Calculated properties

## hexagonal CoLi6Sb2 (P-62m)
PBEsol results
net moment: 0.09 μB per atom